revPBE+D3 predicts that perovskite potassium cobalt fluoride (remark: of the electrons alone, at long wavelengths) has a refractive index of 1.71 and a linear birefringence of 0.000. Experimentally, KCoF3 (Pm-3m) has a refractive index of 1.475 (at 589 nm).

r2SCAN meta-GGA predicts that cubic ZrTe3O8 (Ia-3, #206) (r2SCAN-D4 optimized structure) (remark: of the electrons alone, at long wavelengths) has a refractive index of 2.11 and a linear birefringence of 0.000.